SnSb2Te4 (R-3m), substitutional Y on the Sb site, 1 out of 8 by DFT (PBEsol) (remark: doubtful: it includes the strain energy of another functional's geometry) → ΔE_sub -3.09 eV
Au3Cu13 (Amm2) by r2SCAN meta-GGA → N(E) within ~0.4 eV of E_F 0.281 states/eV per atom
CaSc2Zn9 (C2/m), (1 0 0) surface plane, t_film = 4.3 Å by MACE-MPA-0 (machine-learned potential) → surface energy per unit area 1.07 J/m^2
Au2Ag8Zn (C2/m) by DFT (PBEsol) (remark: without LO-TO splitting) → highest optical phonon frequency at Γ 165 cm^-1
NaFeGe2O6 pyroxene, (0 0 1) surface plane, t_film = 10.5 Å by DFT (PBEsol) (remark: not the ground state) → E_vac − E_F 6.25 eV
Heusler MnCo2Si (Fm-3m), Nb substituting for Si, 1 in 8 by DFT-LDA (remark: doubtful: it includes the strain energy of another functional's geometry) → ΔE_sub 2.47 eV
HfTiN2 (I41/amd), (0 0 1) surface plane, t_film = 6.5 Å by r2SCAN+rVV10 → N(E) within ~0.2 eV of E_F 0.439 states/eV per atom
Pd5Sn (C2/m) by DFT (PBEsol) → E_form -0.37 eV atom⁻¹